Crystal  Space group  Theory  Result
Ti3IBr7  P1, #1  HSE06 hybrid DFT  sizes of the largest moments within atomic spheres (Ti) 1.45 μB
K2FePuO6 (potassium iron plutonium oxide)  Fm-3m, #225  HSE06 hybrid DFT  sizes of the largest moments within atomic spheres (Fe) 3.98 μB; sizes of the largest moments within atomic spheres (Pu) 1.66 μB
SnCrAsO6  P4_2nm, #102  HSE06 hybrid DFT  sizes of the largest moments within atomic spheres (Cr) 2.45 μB
K2CaNiF6 (potassium calcium nickel fluoride)  Fm-3m, #225  HSE06 hybrid DFT  sizes of the largest moments within atomic spheres (Ni) 1.76 μB